crystal, space group, case, functional, remark, vacuum work function [eV]
Mg2Eu, P63/mmc, "(10-10) surface, 5.4 Å film", DFT (r2SCAN), -, 2.89
Sn3TeSe3(100) slab, P2_1/m, slab thickness = 8.8 Å, r²SCAN+rVV10, -, 5.06
Sc3Ir2Cu, P4/mmm, "(110) surface, 4.4 Å film", DFT (r2SCAN), -, 3.58
WTaO4, Cm, "ultrathin sheet, 1-layer slab", HISS, doubtful, 7.82
Ni3CoFe2(010) slab, Cmmm, slab thickness = 15.7 Å, DFT-PBEsol, -, 4.80
AlInAu3(010) slab, P2_1/m, slab thickness = 8.5 Å, v2-sregTM, -, 4.50
Cu2RuTa(100) slab, I4/mmm, slab thickness = 7.3 Å, hybrid DFT (HSE06), -, 4.55
Sn2Zn2SrBa(11-20) slab, P-3m1, slab thickness = 6.9 Å, DFT (r2SCAN), -, 3.57
SnPd6Ca2(0001) slab, P-3m1, slab thickness = 11.9 Å, hybrid DFT (HSE06), -, 4.42
NiLa2(110) slab, C2/m, slab thickness = 14.0 Å, DFT-PBEsol, "doubtful: the cells may differ in a second way, such as a distortion that only some of them made, so their differences needn't come from the stated change", 2.80
CoRhScSi2(100) slab, I-4m2, slab thickness = 5.8 Å, DFT (r2SCAN), -, 4.49
La8Al2Ge, C2/m, "(001) surface, 6.7 Å film", HISS, -, 3.10
InZnAg2(100) slab, I4/mmm, slab thickness = 4.1 Å, hybrid DFT (HSE06), doubtful, 3.89
RuCoAl, Cmcm, "(001) surface, 8.5 Å film", DFT (LDA), -, 4.90
Mo3TaC2N2(11-20) slab, P-6m2, slab thickness = 4.3 Å, DFT-PBEsol, -, 4.13
Ni4Fe, -, "(100)-cut slab, slab thickness ca. 7 Å, Miller indices {211} referred to the underlying cubic lattice", DFT (LDA), -, 5.19
Ga2InBaGe(100) slab, C2, slab thickness = 4.8 Å, AM05, -, 3.37
Hf2InC, R3m, "(11-20) surface, 9.8 Å film", DFT-PBEsol, -, 3.40
Co3Ru2(100) slab, C2/m, slab thickness = 7.2 Å, mBEEF, -, 4.71
Ti2NbAl5, I4/mmm, "(100) surface, 3.9 Å film", HISS, -, 4.39
MoTi4C4(100) slab, I4/m, slab thickness = 13.5 Å, DFT-PBEsol, -, 3.87
Mo2WTa(100) slab, Immm, slab thickness = 11.1 Å, DFT (LDA), -, 4.41
CrHf2N3(010) slab, Immm, slab thickness = 8.9 Å, hybrid DFT (HSE06), -, 2.10
GaCo2Ge2(0001) slab, P-3m1, slab thickness = 18.9 Å, r²SCAN+rVV10, -, 4.83